Computed values

Crystal	Symmetry	Case	Method	Result	observed
gadolinium ruthenium oxide (GdRuO3)	Pnma, #62	-	DFT-r2SCAN	density 8.69 g/cm³; energy above competing phases 65 meV/atom; cohesive energy 6.15 eV/atom; states at Fermi level 0.36 per eV per atom	-
rubidium thallium bismuth sulfide (Rb2TlBiS3)	P-1, #2	-	r²SCAN+rVV10	magnetic moment 0.00 μB/atom	-
sodium scandium indium bromide (Na2ScInBr6)	Cmc21, #36	-	r²SCAN+rVV10	volume 29.9 Å³/atom	-
UPtAs	F-43m	-	DFT-r2SCAN	density 12.25 g/cm³; cohesive energy 5.54 eV/atom; states at Fermi level 0.099 per eV per atom	-
Hf2As4O13F2	C2, #5	-	an optimally tuned hybrid (PBE-based, with a spin-orbit correction)	calculated excess of the least direct gap over the band gap, by the optimally tuned hybrid 0.02 eV	-
RbTiPS5	C2/m, #12	-	r²SCAN+rVV10	volume 25.5 Å³/atom	-
epsilon-FeO(OH)	Pmn21, #31	-	a study of an altermagnet's splitting in HSE06 (with r²SCAN's k-mesh correction)	mean altermagnetic splitting in HSE06 0.095 eV	-
MnVO4	I41md	-	DFT-r2SCAN	largest atomic moment 2.62 μB; lead of parallel spins over the best other order 14 meV per magnetic atom	-
tungsten iodide (WI3)	P63/mcm, #193	element: W	PBEsol+U+V	mean U by linear response 2.96 eV; mean V to the ligands by linear response 0.09 eV; d share of the valence-band top by PBEsol+U+V 35 %	-
AcScSb	I4/mmm	-	r²SCAN+rVV10	density 7.09 g/cm³; energy above competing phases 24 meV/atom; cohesive energy 4.59 eV/atom; states at Fermi level 0.89 per eV per atom	-
strontium calcium sulfide (SrCaS2)	P4/mmm, #123	-	r²SCAN+rVV10	formation energy -2.46 eV/atom	-
thallium gadolinium copper iodide (TlGdCuI5)	C2/c, #15	-	DFT-r2SCAN	calculated band gap 1.53 eV	-
U-Ir-Be compound UIr2Be2	I4/mmm, #139	-	DFT-r2SCAN	largest atomic moment 2.21 μB; magnetisation 0.00 T; size of the spin polarisation at Fermi level 0.0 %; lead of parallel spins over the best other order -23.8 meV per magnetic atom	-
silver gallium tin selenide (AgGaSnSe4)	I-4, #82	-	HSEsol	calculated band gap 1.82 eV	AgGaSnSe4 (tetragonal): band gap = 1.7 eV
hafnium iron iridium boride (Hf2FeIr5B2)	P4/mbm, #127	-	DFT-r2SCAN	magnetic moment 0.38 μB/atom	-
KAsO3	P212121, #19	-	DD-r²SCANH with spin-orbit coupling	excess of the least direct gap over the band gap by DD-r2SCANH 0.05 eV	-